Simulation summary

Q: What does ωB97X-D3(BJ) give for the gas-phase oxidative addition Ru(C2H5)Cp(CO) + SiH4 → RuH(C2H5)(SiH3)Cp(CO) (remark: the bond is only partly broken in the product)?
A: The 298 K reaction entropy at 1 bar is -147.3 J/(mol K) and the ΣZPE(products) − ΣZPE(reactants) is 14.7 kJ mol⁻¹.

Q: What does r2SCAN+rVV10 give for a shorted metal-ferroelectric-metal structure of Pca2_1 Hf₀.₅Zr₀.₅O₂(001) with W(110) as top and bottom electrodes (8 cation monolayers, ordered alloy, bcc W epitaxially strained to the film, abrupt interfaces, single domain, cubic fluorite reference for P, modified top interface (outermost cations all Y, 1/2 O vacancies per outermost cation), P directed from the top electrode into the film) (remark: not checked against measurements)?
A: The bulk-normalized out-of-plane polarization at the film's midplane is 91 %.

Q: What does r2SCAN+rVV10 give for wz-GaN:Zn,Ge with 16.7% Zn and 16.7% Ge as percentages of all cation sites (stress-free, Ga₃₂Zn₈Ge₈N₄₈ SQS supercell, one configuration)?
A: The average AIM (Bader) charge of Ga is 1.67 e, the average AIM (Bader) charge of Zn is 1.12 e, the average AIM (Bader) charge of Ge is 2.07 e and the average AIM (Bader) charge of N is -1.64 e.

Task: estimate the hybrid DFT (HSE06) result for the H-decorated Hf_In defect in the near-interface region of a-Al₂O₃ on bixbyite In₂O₃(001) (located in bixbyite-type In₂O₃ at a distance of 3.7 Å from interface 1) (remark: one site in one model; shallow levels aren't counted).
Answer: stable defect charge q over the entire band gap of bixbyite-type In₂O₃ 2 e

Task: estimate the r2SCAN+rVV10 result for the band of the scissor of PH2 bonded to Ge (one mode per cell) at the reacting site after the step PH3(g) → PH2* + H* (at two bonded surface atoms (bare Ge and bare Ge)) on Ge(110) surface with all other sites capped by H (1.4 nm² supercell) (remark: not checked against measurements; this method's intensities are noisy on Si and Ge, and weak ones by twofold or more; the product may have lower forms).
Answer: IR intensity per cell with the field normal to the surface 0.0 km/mol

Q: What does RPBE//rev-vdW-DF2 give for HCN* → CN* + H* on the Si-terminated (101̄1) surface of hexagonal MoSi₂ (remark: the surface itself rearranges; no saddle, as the path falls straight to the products)?
A: The top of the proposed energy profile, referenced to the adsorbed reactant is 1.08 eV and the maximum energy along the proposed reaction path, relative to the gas-phase reactant is -0.08 eV.

Q: What does r2SCAN+rVV10 give for O₂ adsorbed on TiN(111) terminated by a complete O layer on the sites of the next N layer (associative (non-dissociative) adsorption at 1.08 nm⁻²) (remark: not checked against measurements; an idealized termination; at best metastable, as a reacted form is lower in r2SCAN+rVV10; a bond of the surface opens)?
A: The electronic adsorption energy ΔE_ads, exothermic negative is -2.19 eV.

Q: What does ωB97M-V/SMD//B3LYP-D4 with 12 explicit outer waters give for [Hf(C₂H₅O₂)(OH)₃(H₂O)] in water (octahedral, singlet, ligand bound by 1 alcohol O and 1 alcohol OH, protonated at coordinated alcohol O; ligand, in any protonation state: ethylene glycol)?
A: The Σq_IAO(outer H2O) is -0.06 e.

Q: What does hybrid DFT (HSE06) give for the Au interstitial (Auᵢ) in α-silicon nitride (remark: a lower state may be missing; a charge may not be stable; a further charge may be stable; the carriers may be the host's own; this method missed its lab check)?
A: The lowest stable defect charge state is -5 e.

Q: What does optB88-vdW on rev-vdW-DF2 geometries give for an ordered monolayer of the phosphonic acid C2H7O3P (R-PO(OH)2 → RPO3H* + ½ H2, R = ethyl) on adsorbate-free Mo(110) surface (3.58 molecules/nm², 1 per cell) (remark: not checked against measurements; noisy by about 0.05 eV)?
A: The substrate workfunction (WF) before SAM deposition is 4.84 eV.

Q: What does LAK on r2SCAN geometries give for Nb-doped ZnO (P63mc, 6.25% of Zn sites substituted, 2.6×10²¹ cm⁻³) (non-SOC calculation, ordered array of neutral impurities, host at its undoped r2SCAN lattice constants) (remark: not checked against measurements)?
A: The total magnetic moment per dopant is 2.04 Bohr magnetons, the magnetisation projected onto the Nb atom is 1.51 Bohr magnetons and the magnetic moment μNN on the neighbors of Nb is 0.12 Bohr magnetons.

Task: estimate the HSE06 on r2SCAN geometries result for an In atom (bonded to 6 O; 3.81 Å from the defect) at an O vacancy holding one H (charge -1; as H on metal; the missing O was bonded to 2 In and 2 Zn; nearest metals Zn at 1.5 Å, In at 2.1 Å, In at 2.2 Å, Zn at 2.4 Å and In at 3.4 Å) in amorphous In-Ga-Zn-O (In:Ga:Zn = 2:1:1) (remark: such values missed their lab check, which had only other elements; a learned potential made the glass; it may ionize in a larger cell; metals trap two of the electrons, and in HSE06 such forms are almost never as stable as charge +1).
Answer: indium-115 quadrupolar coupling C_Q -98 MHz